Simulation summary

HSE run on A-lanthanum sesquioxide, Pd interstitial defect (Pdᵢ), in the lowest-energy configuration along its migration path (remark: a rival form or path lies close; not checked against measurements) finished: V_rel (q = 0) = 26.2 Å3